Q: What does PBE give for the trigonal CoNi2Si6 (10-10) surface (P-3m1, no. 164) (thickness t = 9.8 Å) (remark: doubtful: it includes the strain energy of another functional's geometry)?
A: The surface energy is 1.53 J/m2.

Q: What does LDA give for the (100) surface of TiMoC (I-4m2) (4.2 Å film) (remark: doubtful: it includes the strain energy of another functional's geometry)?
A: The surface energy is 2.51 J/m2.

Task: estimate the PBEsol result for the orthorhombic Fe2PtNi (1 1 0) surface (Pmmm, no. 47) (thickness t = 6.3 Å).
Answer: surface energy 2.22 J/m2

Task: estimate the PBE result for the orthorhombic PtPb4 (0 0 1) surface (Ccce, no. 68) (thickness t = 10.0 Å) (remark: doubtful: it includes the strain energy of another functional's geometry).
Answer: surface energy 0.48 J/m2

Q: What does MACE-MPA-0 (machine-learned potential) give for the monoclinic Ti3CN2 (0 1 0) surface (C2/c, no. 15) (thickness t = 13.5 Å)?
A: The surface energy is 3.14 J/m2.

Task: estimate the PBE result for the scheelite LuVO4 (0 0 1) surface (thickness t = 11.0 Å) (remark: doubtful: it includes the strain energy of another functional's geometry).
Answer: surface energy 0.57 J/m2

Task: estimate the PBE result for the rhombohedral TaSiC2 (11-20) surface (R3m, no. 160) (thickness t = 9.6 Å).
Answer: surface energy 1.79 J/m2

Q: What does MACE-MPA-0 (machine-learned potential) give for the orthorhombic MgCd3O4 (0 1 0) surface (Amm2, no. 38) (thickness t = 8.7 Å)?
A: The surface energy is 1.59 J/m2.

Task: estimate the PW91 result for the tetragonal Co2HfSi2 (1 0 0) surface (I4/mmm, no. 139) (thickness t = 3.7 Å) (remark: doubtful: it includes the strain energy of another functional's geometry).
Answer: surface energy 2.43 J/m2

Q: What does PBE give for the (10-10) surface of wurtzite AlSb (P63mc) (11.4 Å film)?
A: The surface energy is 0.47 J/m2.

Task: estimate the LDA result for the orthorhombic Ni2GaAs (0 1 0) surface (Pmn21, no. 31) (thickness t = 10.9 Å) (remark: doubtful: it includes the strain energy of another functional's geometry).
Answer: surface energy 2.12 J/m2

Q: What does vdW-DF-cx give for the orthorhombic HfZr2N3 (0 0 1) surface (Immm, no. 71) (thickness t = 19.3 Å) (remark: doubtful: it includes the strain energy of another functional's geometry)?
A: The surface energy is 3.13 J/m2.

Q: What does PBEsol give for the (100) surface of MgSc2Ga2 (P4/mbm) (10.8 Å film)?
A: The surface energy is 1.58 J/m2.

Q: What does PBE give for the rhombohedral RhCo (10-10) surface (R-3m, no. 166) (thickness t = 4.6 Å)?
A: The surface energy is 2.19 J/m2.

Q: What does r2SCAN give for the w-InN (11-20) surface (thickness t = 3.6 Å)?
A: The surface energy is 1.30 J/m2.

Q: What does PBE give for the (11-20) surface of δ-WN (P-6m2) (8.6 Å film)?
A: The surface energy is 1.67 J/m2.

Task: estimate the PBEsol result for the alpha-Ga2O3 (0001) surface (thickness t = 6.7 Å).
Answer: surface energy 1.02 J/m2

As measured, Ni (fcc, Fm-3m) has a mean surface energy of 1.8 J/m².
Q: What does LDA give for the fcc Ni (1 1 1) surface (thickness t = 10.0 Å) (remark: doubtful: it includes the strain energy of another functional's geometry)?
A: The surface energy is 2.61 J/m2.

Task: estimate the MACE-MPA-0+D3(BJ) (machine-learned potential) result for the rhombohedral AlH3 (11-20) surface (R-3c, no. 167) (thickness t = 6.6 Å).
Answer: surface energy 0.85 J/m2

Q: What does PBE give for the (100) surface of In5P4As (Imm2) (4.2 Å film)?
A: The surface energy is 0.44 J/m2.

Q: What does MACE-MPA-0 (machine-learned potential) give for the trigonal PdPtSbBi (11-20) surface (P3m1, no. 156) (thickness t = 4.2 Å)?
A: The surface energy is 0.48 J/m2.

Q: What does r2SCAN give for the (11-20) surface of CoPt (R-3m) (8.0 Å film) (remark: doubtful: it includes the strain energy of another functional's geometry)?
A: The surface energy is 2.08 J/m2.

Q: What does LDA give for the orthorhombic RuCoNiSi6 (1 0 0) surface (Imm2, no. 44) (thickness t = 3.8 Å) (remark: doubtful: it includes the strain energy of another functional's geometry)?
A: The surface energy is 1.86 J/m2.

Q: What does revPBE give for the tetragonal SrPdCdGa2 (1 1 0) surface (P4/nmm, no. 129) (thickness t = 6.6 Å) (remark: doubtful: it includes the strain energy of another functional's geometry)?
A: The surface energy is 0.81 J/m2.

Measurements on Si3N4 (phase not stated) find a mean surface energy of 1.8 J/m² (powder, clean, not oxidised).
Task: estimate the MACE-MPA-0 (machine-learned potential) result for the (0001) surface of beta-Si3N4 (P63/m) (7.3 Å film).
Answer: surface energy 2.74 J/m2

Q: What does PBEsol give for the orthorhombic Ba2Bi3 (0 1 0) surface (Immm, no. 71) (thickness t = 3.9 Å)?
A: The surface energy is 0.55 J/m2.

Q: What does r2SCAN give for the alpha-MgH2 (0 0 1) surface (thickness t = 9.0 Å)?
A: The surface energy is 0.79 J/m2.

Q: What does MACE-MPA-0 (machine-learned potential) give for the (100) surface of KCdSb (P4/nmm) (19.2 Å film)?
A: The surface energy is 0.37 J/m2.

Task: estimate the PBE result for the monoclinic Ga2Al3Sb5 (1 0 0) surface (C2, no. 5) (thickness t = 19.4 Å) (remark: doubtful: it includes the strain energy of another functional's geometry).
Answer: surface energy 0.78 J/m2

Q: What does rigid-ion Morse (force field) give for the orthorhombic Sc2SnO5 (0 0 1) surface (Cmcm, no. 63) (thickness t = 5.2 Å)?
A: The surface energy is 1.47 J/m2.

Q: What does vdW-DF-cx give for the tetragonal In4AlP2As3 (1 0 0) surface (I-4m2, no. 119) (thickness t = 4.2 Å) (remark: doubtful: it includes the strain energy of another functional's geometry)?
A: The surface energy is 0.63 J/m2.

Measurements on Nb (Im-3m) find a mean surface energy of 2.1 J/m² (high temperature, printed temperature unit doubtful).
Task: estimate the optB86b-vdW result for the body-centered cubic Nb (1 1 0) surface (thickness t = 9.2 Å).
Answer: surface energy 2.39 J/m2